Calculated properties

| Formula | System | Theory | Remark | Result |
|---|---|---|---|---|
| amorphous InGaZnO$_{4}$ quenched at 3 K/ps | O atom (neighbours Ga at 1.80 Å (which has 4 O), Zn at 1.94 Å (4 O), Zn at 1.95 Å (4 O)), defect-free, quenched sample 1 | LAK ΔSCF on r2SCAN geometries | not checked against measurements; a learned potential made the glass | O 1s core-level shift (CLS) from the mean O binding energy in the pristine film -0.34 eV |
| amorphous SiO$_{2}$ with 4.1 OH per 100 Å² of surface | triethylaluminium adsorbed on a full inhibitor layer of (dimethylamino)trimethylsilane (bound by SiMe3(NMe2) + H* → SiC3H9* + C2H7N; 2.8 per nm²), less one molecule per cell,, 1.45 nm² cell | transition-state theory on optB88-vdW//r2SCAN+rVV10 | not checked against measurements; one patch of a glass that a learned potential made; the slab has a lower form; with estimated vibrations | Arrhenius activation energy for molecular desorption (250 °C) 1.15 eV; lg(k$_{des}$/s⁻¹), molecular desorption, T = 150 °C 5.7; lg(k$_{des}$/s⁻¹), molecular desorption, T = 250 °C 8.4; lg(k$_{des}$/s⁻¹), molecular desorption, T = 350 °C 10.1 |